Calculated properties

With DFT (PBE), we obtain for Cd₇MgSe₃Te₅ (Cm, monoclinic) an average electron effective mass of 0.07 m_0.